Calculated properties

formula  symmetry  method  hole mass (along b) [m_e]  hole mass (at 2° from c) [m_e]  hole mass (at 2° from the normal to the bc plane) [m_e]
SrYAgSe$_{3}$  No. 12  r²SCAN+rVV10  0.24  0.74  9.9